DFT results

SevenNet-0 (machine-learned potential) predicts that Cr3Al in #223 has a Voigt–Reuss–Hill shear modulus of 60.86 GPa, a Hill Young's modulus EH of 164.5 GPa, a c11 of 299.4 GPa, a c12 of 127.8 GPa, a c44 of 48.23 GPa and a ν_VRH of 0.352.
PET-OMat-S+D3(BJ) (machine-learned potential) predicts that Zr2SnSe6 in P-31m has a Voigt–Reuss–Hill shear modulus of 21.26 GPa, a Hill Young's modulus EH of 53.59 GPa, a c11 of 93.01 GPa, a c12 of 33.70 GPa, a c13 of 15.16 GPa and a c33 of 47.35 GPa.